Formula & Space group & Functional & Remark & net magnetic moment μ [μB/atom] & lab value \\
\hline
delta-Ni2Al3 & - & r²SCAN & - & 0.00 & - \\
MgGeTeO6 & P321 & r2SCAN+U+rVV10 & - & 0.00 & - \\
RuIrO5 & P4/nmm & r2SCAN+rVV10 & - & 0.00 & - \\
YCo & I41/amd & r²SCAN & - & 0.00 & YCo (amorphous): saturation moment per atom = 0.3 μB (film, 4.2 K) \\
Ba2FeNi2N2 & Cmce & r²SCAN & - & 0.00 & - \\
Zr2Mn3Au & P63/mmc & r²SCAN & - & 1.29 & - \\
Co5Ni2In11 & F222 & r²SCAN & the magnetic order is undecided & 0.35 & - \\
Ag2Be2SnS5 & P1 & r2SCAN+rVV10 & - & 0.00 & - \\
GaTa3N6 & Cm & r²SCAN & - & 0.00 & - \\
Y2MnBBi & Cmm2 & r2SCAN+rVV10 & the magnetic order is undecided & 0.34 & - \\
LaMg3N3 & C2/m & r²SCAN & - & 0.00 & - \\
Mn3Ni24Sn5 & Pm-3m & r²SCAN & - & 0.63 & - \\
Co2SbTe & P-6m2 & r²SCAN & - & 0.67 & - \\
PtGeSe & Pmn21 & r2SCAN+rVV10 & - & 0.00 & - \\
NiSi(BO3)2 & R-3 & r2SCAN+U & the magnetic order is undecided & 0.20 & - \\
TaVCrB2 & I4/m & r²SCAN & - & 0.04 & - \\